compound  space group  case  theory  remark  result
NaSrGa6  P4/mmm  -  MACE-MPA-0 (machine-learned potential)  -  enthalpy of formation -0.13 eV/atom
SbBiCl₄I₄  Pmmm  -  r2SCAN+rVV10  doubtful: it includes the strain energy of another functional's geometry  enthalpy of formation -0.70 eV/atom
In4PAs2Sb  Pmm2  -  PBEsol  -  ρ 5.448 g/cm^3; avg. NN distance rNN 2.640 Å; unit cell dimension a 4.349 Å; length of lattice vector b 4.349 Å; unit cell dimension c 12.28 Å; average nearest-neighbor distance at the 4-coordinate In site 2.663 Å
SnO  -  isolated sheet, uniaxial strain εxx = +0.5%, x ∥ shortest lattice vector  r2SCAN  -  E_strain -0.028 meV per atom; σ2D (uniaxial, tensile positive) 0.014 N/m